HISS gives La on Hf's site near the interface of monoclinic HfO2(001) on amorphous SiO2 (0.9 Å from interface 2 on the m-HfO2 side, 7-fold O-coordinated site) (remark: one site in one model; involves a charge at which the stack's own anions bond to each other; the same calculation in HSE06 missed its lab check) a transition level above valence band of monoclinic HfO2 (+1/-1) of 2.03 eV.